Computed values

formula	symmetry	method	result
ordered Hf0.75Zr0.25O2	Amm2, orthorhombic	r2SCAN meta-GGA	cell parameter a 3.572 angstrom; length of lattice vector b 7.141 angstrom; cell length c 10.37 angstrom
NbW2Mo	Imm2	DFT (PBE)	cell parameter a 3.200 angstrom; length of lattice vector b 4.539 angstrom; cell length c 9.047 angstrom; mass per unit volume 14.06 g/cc; mean nearest-neighbor separation 2.759 angstrom; shortest interatomic distance 2.751 angstrom